Task: estimate the PBEsol ΔSCF on r2SCAN+rVV10 geometries result for a surface As atom (bonded to 2 Ga and In, and to Ga of the adsorbate; 0.4 Å below the adsorbate-free surface's top heavy atom) beside reacted GaMe3 (split into C2H6Ga (on As) and CH3 (on Ga)) on bare In0.5Ga0.5As(110) (coverage 0.69 per nm²) (remark: its lab check passed, but had no case like this; the alloy is an ordered stand-in; its calibration, in a metal, may not carry over; other products may be lower).
Answer: As 3d5/2 core-level binding energy (CLBE, from the surface's pre-adsorption vacuum level, aligned to one measured peak) 45.74 eV

Task: estimate the RPBE ΔSCF on r2SCAN+rVV10 geometries result for an As atom (bonded to 4 Ta of the surface) of reacted AsH3 (split into As (on Ta) and 3 × H (on Ta)) on bare Ta(110) (coverage 0.81 per nm²) (remark: its lab check passed, but had no case like this; its calibration, in a metal, may not carry over; other products may be lower).
Answer: As 3d5/2 binding energy (referenced to the Fermi level, calibrated to one measured line) 39.84 eV

Task: estimate the r2SCAN ΔSCF on r2SCAN+rVV10 geometries result for an As atom (bonded to 3 H, and to Al of the surface) of intact adsorbed AsH3 on a-Al2O3 (7.2 F/nm²) (coverage 0.90 per nm²) (remark: its lab check passed, but had no case like this; one small patch, and a learned potential made the glass; the surface is metastable, as it has a lower form; its calibration, in a metal, may not carry over).
Answer: As 3d5/2 core-level binding energy (CLBE, from the surface's pre-adsorption vacuum level, aligned to one measured peak) 50.09 eV

Task: estimate the HSE06 ΔSCF on r2SCAN+rVV10 geometries result for a surface As atom (bonded to H and 3 Ga; 0.3 Å below the adsorbate-free surface's top heavy atom) beside the adsorbed product of the step NH3 → NH2* + H* (NH3 dissociates at a bond to H) on pristine GaAs(110) (coverage 0.74 per nm²) (remark: its lab check passed, but had no case like this; its calibration, in a metal, may not carry over; the product may have lower forms).
Answer: As 3d5/2 core-level binding energy (CLBE, from the surface's pre-adsorption vacuum level, aligned to one measured peak) 46.33 eV